Crystal  Symmetry  System  Functional  Remark  Result
a shorted capacitor of polar (Pca21) Hf0.5Zr0.5O2 (111) between Pd(111) electrodes  -  6 cation planes thick, ordered alloy, fcc Pd strained to fit the film, abrupt single-domain model, polarization counted from cubic fluorite  PBEsol on r²SCAN+rVV10 geometries  the same calculation in r2SCAN+rVV10 missed its lab check; includes any change in the interface's bonding  change in electron Schottky barrier height on polarization reversal (P away from minus toward the electrode) 0.16 eV
the gas-phase ion-pair formation e⁻ + HfCp2(NH2) → HfCp(NH2)⁺ + Cp⁻ + e⁻  -  -  PBE0-D3(BJ)//ωB97X-D3(BJ)  not checked against measurements  0 K thermochemical limit for the reaction 8.77 eV
a-SiO2 slab with 4.1 surface OH per nm²  -  reaction [C4H9O3P]H* + HfCp(NMe2)3 → [C4H9O3P]Hf(C5H5)(NMe2)2* + HNMe2 (HfCp(NMe2)3 = (cyclopentadienyl)tris(dimethylamido)hafnium) at a full inhibitor layer of butylphosphonic acid (bound by BuPO3H2 + OH* → PC4H10O3* + H2O; 3.4 per nm²), 1.45 nm² cell, gas at 10 Pa  transition-state theory on ωB97M-V//r²SCAN+rVV10  not checked against measurements; from a constrained structure, not a true saddle; one patch of a glass that a learned potential made; the slab has a lower form; the top may be a constrained point on the way into the layer; with estimated vibrations  Arrhenius activation energy E_a with the adsorbed state as initial state, T = 250 °C 0.34 eV; common logarithm of the forward reaction rate coefficient (per second, from the adsorbed state) at 250 °C 7.0; log10 of the backward rate constant (s⁻¹) at 250 °C -3.8; base-10 logarithm of the reactive sticking coefficient, 250 °C -5.2
amorphous InGaZnO4  -  In atom (bonded to 5 O; 2.48 Å from the defect) at interstitial H (charge +1; as a hydroxyl; nearest metals In at 2.5 Å, In at 2.7 Å, In at 2.7 Å, Ga at 2.7 Å and Ga at 2.8 Å)  r²SCAN  not checked against measurements; a learned potential made the glass; without the cell's charged background, about 0.2 eV higher per unit of positive charge; with the core hole its sign may differ  In 1s binding energy shift in the initial-state approximation, relative to the In mean in the pristine film 0.10 eV; In 1s binding energy shift in the initial-state approximation, relative to the same atom without the defect 0.38 eV
cubic AsB  F-43m, no. 216  In atom occupying a B lattice site (InB), neutral  r²SCAN  -  In off-site displacement Δr 0.00 Å
bare Ru(0001) surface relative to amorphous SiO2 with 4.1 OH nm⁻²  -  initial uptake of tricarbonyl(2,3-dimethylbutadiene)ruthenium after the inhibitor (dimethylamino)trimethylsilane (100 Pa; a layer with a one-molecule gap in each cell wherever it stays), precursor at 10 Pa  transition-state theory on r²SCAN+rVV10 (no better than guessing on published processes)  this method missed its lab check on sticking probabilities; first steps on ideal surfaces, not a film's selectivity; one patch of a glass that a learned potential made; the slab has a lower form; this approach missed its lab check on selectivity; uptake on Ru(0001) may be too high; uptake on SiO2 is rough  orders of magnitude by which uptake on Ru(0001) is faster than on SiO2 at 150 °C 26.7
hexagonal GaN  -  W atom occupying a Ga lattice site (WGa), charge +3, no free-carrier scattering, 1e20 defects/cm³  HSE06 (partly with r²SCAN force constants) + T-matrix and Boltzmann transport  the same calculation in r2SCAN missed its lab check on dopants that give free carriers; the defect's scattering is probably a little low; from a small supercell, whose images affect the defect strongly  mean phonon scattering rate at 1 THz due solely to defect-induced IFC changes 0.060 ns⁻¹; mean phonon scattering rate at 1.5 THz due solely to defect-induced IFC changes 0.32 ns⁻¹; mean phonon scattering rate at 2 THz due solely to defect-induced IFC changes 1.1 ns⁻¹; mean phonon scattering rate at 3 THz due solely to defect-induced IFC changes 6.6 ns⁻¹; mean phonon scattering rate at 4 THz due solely to defect-induced IFC changes 33 ns⁻¹; mean phonon scattering rate at 6 THz due solely to defect-induced IFC changes 89 ns⁻¹
amorphous InZnO_x (In/Zn = 1/5)  -  O atom (bonded to 1 In and 3 Zn at 2.00 to 2.18 Å), defect-free, quenched sample 1  HSE06 on r²SCAN geometries  such values missed their lab check; a learned potential made the glass  ¹⁷O C_Q 6.09 MHz
bare Cu(111)  -  reaction [C2H3O2]* + Hf(NMe2)4 → NMe2* + [C2H3O2]Hf(NMe2)3* (Hf(NMe2)4 = tetrakis(dimethylamido)hafnium) at a full inhibitor layer of acetic acid (bound by AcOH → C2H3O2* + ½ H2; 6.7 per nm²), 1.48 nm² cell, gas at 10 Pa  transition-state theory on rev-vdW-DF2//r²SCAN+rVV10  not checked against measurements; a lower path may exist; from a constrained structure, not a true saddle; with estimated vibrations  common logarithm of the forward reaction rate coefficient (per second, from the adsorbed state) at 250 °C -18.8
hydroxyl-terminated alpha-Al2O3(0001) with 5.1 terminal and 5.1 bridging OH groups per square nanometer  -  surface O atom (bonded to H and 3 Al; 2.2 Å below the surface's top heavy atom; one of 7 alike)  PBEsol ΔSCF on r²SCAN+rVV10 geometries  -  O 1s ionization potential (IP, relative to vacuum, aligned to one experimental line) 538.93 eV; ΔE_B(O 1s) relative to the substrate line 2.42 eV
free-standing (001) slab of nonpolar orthorhombic (Pbcn) ZrO2 with 6 cation layers  -  indexed on a 5.0 × 5.6 × 5.2 Å cell, bare  r²SCAN+rVV10  not checked against measurements; the Pbcn crystal isn't quite a minimum; the film left that phase as it relaxed, and what it became depends on the search  average cation Bader charge in cation layer 1 from the surface (averaged over both surfaces) 2.58 e; average cation Bader charge in cation layer 2 from the surface (averaged over both surfaces) 2.66 e; average cation Bader charge in cation layer 3 from the surface (averaged over both surfaces) 2.67 e
Ge-doped polar orthorhombic Hf0.5Zr0.5O2 (Pca2₁) with Ge on 6.25% of cation sites  -  (001) film at -3% biaxial strain, one quasi-random Hf15Zr15Ge2O64 cell, single domain, axis 1 the long one and 3 along the polarization as counted from fluorite  r²SCAN+rVV10  -  C33 (clamped-ion) 448 GPa